HSE06 gives TaAlRu3 in Cmcm a computed energy band gap of 0.00 eV. PBEsol predicts that Fr2Rb2CuAg3Te4 in Cm has a conduction-band effective mass of 0.06 m0.